| compound | symmetry | case | method | result |
|---|---|---|---|---|
| Ca2Co2CSi | No. 12 | - | N12 | DOS near EF (about ±0.4 eV) 0.447 states/eV per atom |
| Al5InAs6 | P-31m | - | BEEF-vdW | DOS near EF (about ±0.4 eV) 0.343 states/eV per atom |
| Mg2Zn3Se5 | I-4m2 | - | PBEsol | single-crystal elastic constant C13 47.99 GPa; single-crystal elastic constant C33 77.44 GPa; single-crystal elastic constant C44 27.77 GPa; Poisson's ratio (Hill) 0.334; aggregate compressional wave velocity VP 4.384 km s⁻¹; polycrystalline transverse sound velocity 2.189 km s⁻¹ |
| GaAl2P2As | No. 156 | - | PET-OMAD-S (machine-learned potential) | average volume per atom 21 A^3/atom |
| HfMoTi2N4 | Pmm2 | - | r2SCAN | electrical resistivity at 300 K 55 μΩ-cm |
| cubic perovskite BaSiO3 | Pm-3m | - | LDA | calculated Eg^dir 1.994 eV |
| SrNiSeO6 | No. 149 | at p = 6 GPa | PBEsol | calculated energy band gap 1.1 eV |
| Hf3PtCu2 | P4/mmm | - | PBEsol | DOS near EF (about ±0.2 eV) 0.910 states/eV per atom; shear modulus (VRH average) 42.32 GPa; Young's modulus (Voigt–Reuss–Hill average) 116.5 GPa; single-crystal elastic constant C11 199.4 GPa; single-crystal elastic constant C12 141.5 GPa; single-crystal elastic constant C13 138.4 GPa |
| MgCuPtZn3 | No. 38 | - | HSE06 | calculated energy band gap 0.0 eV |
| LiZrPtIn | F-43m | - | PBEsol on HSE06 bands+SOC | μn (directional avg., T = 300 K) 37.75 cm2/V·s; electron mobility (strain-plane average, 300 K) 37.75 cm2/V·s; electron drift mobility at 300 K, perpendicular to the strain plane 37.75 cm2/V·s; directionally averaged hole mobility at 300 K 38.06 cm2/V·s; average μh in the strain plane at 300 K 38.06 cm2/V·s; mobility of holes along the normal to the strained plane at T = 300 K 38.06 cm2/V·s |
| In2AlPTe3 | Cm | - | r²SCANh | average volume per atom 31 A^3/atom |
| In5Al3P5As3 | P3m1 | - | GAM | average volume per atom 25 A^3/atom |